Computed values

| crystal | system | method | E_⊥(Ru) at t = 14.69 fs [eV] | E_⊥(Ru) at t = 27.32 fs [eV] | E_⊥(Ru) at t = 43.9 fs [eV] | E_⊥(Ru) at t = 61.88 fs [eV] | E_⊥(Ru) at t = 82.88 fs [eV] | E_⊥(Ru) at t = 109.87 fs [eV] |
|---|---|---|---|---|---|---|---|---|
| Ru(0001), with a quarter layer of O in hcp hollows (2×2) | recoil ejection of Ru from the surface, kick along the outward normal to the Ru atom, which has 9 Ru-Ru bonds to the surface and lies 1.23 Å below the highest atom, 1.01 nm² cell at 0 K, one trajectory after a recoil of 8.108 eV | r2SCAN molecular dynamics | 7.00 | 6.11 | 4.77 | 3.41 | 2.28 | 1.42 |